{"formula": "YMn3Cu2", "sg": "P6/mmm, No. 191", "xc": "r2SCAN meta-GGA", "shear modulus [GPa]": 44, "Young's modulus [GPa]": 113}
{"formula": "antiperovskite Mg3AsN", "xc": "r2SCAN meta-GGA", "shear modulus [GPa]": 80, "Young's modulus [GPa]": 188}
{"formula": "Li2VMo3N6", "sg": "P6322, No. 182", "xc": "r2SCAN meta-GGA", "shear modulus [GPa]": 176, "Young's modulus [GPa]": 430}
{"formula": "BaSr2MnPHF4", "sg": "R3m", "xc": "r2SCAN meta-GGA", "shear modulus [GPa]": 31, "Young's modulus [GPa]": 80}
{"formula": "TiMoCo2Ge2", "sg": "I-42d", "xc": "r²SCAN+rVV10", "shear modulus [GPa]": 106, "Young's modulus [GPa]": 269}
{"formula": "HfVO3", "sg": "R3c, No. 161", "xc": "r²SCAN+U", "shear modulus [GPa]": 77, "Young's modulus [GPa]": 203}
{"formula": "hexagonal MnNiGa", "sg": "P63/mmc", "xc": "r2SCAN meta-GGA", "shear modulus [GPa]": 67, "Young's modulus [GPa]": 174}
{"formula": "TiNi9Si2", "sg": "P4/mmm, No. 123", "xc": "r2SCAN meta-GGA", "shear modulus [GPa]": 108, "Young's modulus [GPa]": 280}